{"formula": "zinc gallium telluride (ZnGa2Te4)", "sg": "I-42m", "xc": "r²SCAN+rVV10", "calculated energy band gap [eV]": 0.88, "lab value": "ZnGa2Te4 (phase not stated): band gap 1.35 eV (298 K, structure uncertain)"}
{"formula": "AlF3", "sg": "Pnma", "xc": "r²SCAN", "calculated energy band gap [eV]": 7.74, "lab value": "AlF3 (R-3c): band gap 11.0 eV (approximate value)"}
{"formula": "K9SrMo5TcO24", "sg": "P1", "case": "start: r²SCAN", "xc": "GW (G₀W₀@r²SCAN)", "calculated energy band gap [eV]": 6.10}
{"formula": "cubic lanthanum aluminum oxide", "xc": "HSE", "calculated energy band gap [eV]": 4.86, "lab value": "LaAlO3 (perovskite): band gap 5.6 eV (d-state bandgap)"}
{"formula": "potassium aurate(III) (KAuO2)", "sg": "Cmce", "xc": "HSE", "calculated energy band gap [eV]": 3.32}
{"formula": "BaMn3Se4", "sg": "P3121", "xc": "r²SCAN", "calculated energy band gap [eV]": 2.01}
{"formula": "SrMnO2(SO4)", "sg": "P-1", "xc": "r²SCAN+U", "calculated energy band gap [eV]": 1.05}
{"formula": "Li5MgMn2N3S", "sg": "Pc", "xc": "HSE", "calculated energy band gap [eV]": 2.35}
{"formula": "S6O18", "sg": "R-3", "xc": "GW (G₀W₀@r²SCAN)", "calculated energy band gap [eV]": 9.70}
{"formula": "Cs9In5Si7O26", "sg": "R3", "xc": "r²SCANh", "calculated energy band gap [eV]": 1.74}
{"formula": "PtGeO3", "sg": "Pmma", "xc": "r²SCAN", "calculated energy band gap [eV]": 1.12}
{"formula": "scandium monosilicide (ScSi)", "sg": "I41/amd", "case": "spin-restricted", "xc": "r²SCAN", "calculated energy band gap [eV]": 0.00, "lab value": "ScSi (Cmcm): band gap 0 eV (metallic, no gap)"}
{"formula": "Cs2LaF5", "sg": "Pnma", "xc": "PBE0", "calculated energy band gap [eV]": 9.21}
{"formula": "PtO2(NO2)(NO3)", "sg": "P21/m", "xc": "r²SCAN+rVV10", "calculated energy band gap [eV]": 2.02}
{"formula": "Y2ZnAs2Se", "sg": "Pnma", "xc": "r²SCAN+rVV10", "calculated energy band gap [eV]": 0.26}
{"formula": "Ni3SnO5", "sg": "P-1", "xc": "r²SCAN+U+rVV10", "calculated energy band gap [eV]": 1.01}
{"formula": "beryllium silicon nitride (BeSiN2)", "sg": "R32", "xc": "HSE", "calculated energy band gap [eV]": 5.02}
{"formula": "thulium(II) telluride (TmTe)", "sg": "P-6m2", "xc": "r²SCAN", "remark": "4f levels left out", "calculated energy band gap [eV]": 0.00, "lab value": "TmTe (Fm-3m): band gap 0.3 eV (4f-5d gap)"}
{"formula": "Sc2ZrS4", "sg": "Cmmm", "xc": "r²SCAN+rVV10", "calculated energy band gap [eV]": 0.00}
{"formula": "hafnium tritelluride (HfTe3)", "sg": "P21/m", "xc": "rev-vdW-DF2", "calculated energy band gap [eV]": 0.00}
{"formula": "HfNbMnFe3", "sg": "R3m", "xc": "r²SCAN", "calculated energy band gap [eV]": 0.00}
{"formula": "SrV2O5", "sg": "C2/c", "xc": "r²SCAN+U", "calculated energy band gap [eV]": 0.82}
{"formula": "InB", "sg": "Immm", "xc": "r²SCAN", "calculated energy band gap [eV]": 0.00}
{"formula": "LaNbSn2", "sg": "I4/mmm", "xc": "r²SCAN", "calculated energy band gap [eV]": 0.00}
{"formula": "Zr(HPO4)F2", "sg": "C2/m", "xc": "HSE", "calculated energy band gap [eV]": 6.46}
{"formula": "CuGaP", "sg": "P-3m1", "xc": "r²SCAN+rVV10", "calculated energy band gap [eV]": 0.00}
{"formula": "RbCaSb", "sg": "P4/nmm", "xc": "HSE", "calculated energy band gap [eV]": 2.24}
{"formula": "ScAs3S6", "sg": "P21", "xc": "r²SCAN+rVV10", "calculated energy band gap [eV]": 0.41}
{"formula": "CrMn4C3", "sg": "Cmcm", "xc": "GGA-PBEsol", "calculated energy band gap [eV]": 0.00}
{"formula": "Ba3Sc2GeV2AsO5", "sg": "I4mm", "xc": "r²SCAN", "calculated energy band gap [eV]": 0.00}
{"formula": "NiGaO3", "sg": "R3", "xc": "r²SCAN+U", "calculated energy band gap [eV]": 0.79}
{"formula": "Ti6Fe7Zn5", "sg": "P-3m1", "case": "spin-restricted", "xc": "r²SCAN", "calculated energy band gap [eV]": 0.00}